Simulation summary

compound, system, functional, remark, result
Ta((CH3)3CN)(N(CH3)2) adsorbed on Si-terminated TaSi2(10-12), -, rev-vdW-DF2, -, "q_ads (Bader) -0.36 e; work-function difference between the surface with and without the adsorbate, one adsorbate per 1.53 nm² -1.00 eV; highest harmonic vibrational frequency of the adsorbate 3018 cm^-1"
N adatom on the Si-terminated (10-12) surface of NbSi2, -, rev-vdW-DF2, the surface itself rearranges, "q_ads (Bader) -1.66 e; work-function difference between the surface with and without the adsorbate, one adsorbate per 1.53 nm² -0.04 eV; highest harmonic vibrational frequency of the adsorbate 673 cm^-1"
"PhSH adsorbed on Co(0001), with a full layer of H in fcc hollows", "coverage 1.19 per nm², intact", r2SCAN+rVV10, -, adsorbate net charge from Bader analysis 0.04 e; Δφ upon adsorption -0.20 eV; size of the Hirshfeld-partitioned spin moment on the adsorbed species 0.01 μB
N2O/TiN(100) adsorption system with a bare substrate, "coverage 0.86 per nm², intact", r2SCAN+rVV10, "at best metastable, as a reacted form is lower in r2SCAN+rVV10", adsorbate net charge from Bader analysis -1.05 e; Δφ upon adsorption 1.03 eV
SiH4 on the (111) surface of rhodium precovered with 6.0 chlorine atoms per nm², 1.01 nm² cell, rev-vdW-DF2, a pose with a barely broken bond is lower; an adsorbed state may be short-lived; it may split as it lands, q_ads (Bader) 0.51 e; work function shift upon adsorption 0.13 eV; highest harmonic vibrational frequency of the adsorbate 2162 cm^-1
SiH4 adsorbed on a free monolayer of WSe2, "coverage 0.66 per nm², intact", r2SCAN+rVV10, -, adsorbate net charge from Bader analysis -0.01 e; VL shift upon adsorption 0.00 eV
WCl5 on the 0.5 ML threefold-O (2×1) precovered Mo(110) surface, "coverage 0.89 per nm², intact", r2SCAN+rVV10, "partly dissociated, with a bond stretched by over 18%; at best metastable, as a reacted form is lower in r2SCAN+rVV10", adsorbate net charge from Bader analysis -0.48 e; Δφ upon adsorption 0.51 eV; size of the Hirshfeld-partitioned spin moment on the adsorbed species 1.68 μB
CCHCCHC on the (10-11) surface of ruthenium, -, rev-vdW-DF2, -, "q_ads (Bader) -1.41 e; work-function difference between the surface with and without the adsorbate, one adsorbate per 0.93 nm² -0.41 eV; highest harmonic vibrational frequency of the adsorbate 2995 cm^-1"
Al(N(CH3)2)Cp adsorbed on Al/Sc-terminated Al3Sc(111), -, rev-vdW-DF2, -, "q_ads (Bader) -0.64 e; work-function difference between the surface with and without the adsorbate, one adsorbate per 1.16 nm² -0.78 eV; highest harmonic vibrational frequency of the adsorbate 3138 cm^-1"
cyclo[CH2CH2CHCHCH] adsorbed on Hf/N-terminated HfN(100), -, rev-vdW-DF2, the program warned about an electronic state, "q_ads (Bader) -0.69 e; work-function difference between the surface with and without the adsorbate, one adsorbate per 1.03 nm² -0.04 eV; highest harmonic vibrational frequency of the adsorbate 3072 cm^-1"
trifluoroacetylacetone (enol) adsorbed on amorphous HfO2 with 6.7 OH per nm², "coverage 0.84 per nm², intact", r2SCAN+rVV10, "one small patch, and a learned potential made the glass; at best metastable, as a reacted form is lower in r2SCAN+rVV10", adsorbate net charge from Bader analysis -0.04 e; VL shift upon adsorption -0.03 eV
ClF3 on the 2×1 reconstructed Si(100) surface terminated by one H per dimer atom, "coverage 0.85 per nm², intact", r2SCAN+rVV10, "at best metastable, as a reacted form is lower in r2SCAN+rVV10", adsorbate net charge from Bader analysis -0.28 e; VL shift upon adsorption 0.52 eV
"CO adsorbed on fluorinated anatase TiO2(101), with 5.2 terminal F and 5.2 bridging F per nm²", "coverage 0.86 per nm², intact", r2SCAN+rVV10, -, adsorbate net charge from Bader analysis 0.02 e; VL shift upon adsorption -0.06 eV
BH2 on the (111) surface of copper, -, rev-vdW-DF2, -, "q_ads (Bader) -0.20 e; work-function difference between the surface with and without the adsorbate, one adsorbate per 0.9 nm² 0.03 eV; highest harmonic vibrational frequency of the adsorbate 2537 cm^-1"
SiH3SiHSiH3 adsorbed on Si-terminated ZrSi2(021) (axes c < a < b), -, rev-vdW-DF2, -, "q_ads (Bader) -0.29 e; work-function difference between the surface with and without the adsorbate, one adsorbate per 0.92 nm² -0.40 eV; highest harmonic vibrational frequency of the adsorbate 2162 cm^-1"
tBuNH2 adsorbed on bare Ir(111), "coverage 0.98 per nm², intact", r2SCAN+rVV10, -, adsorbate net charge from Bader analysis 0.22 e; Δφ upon adsorption -1.47 eV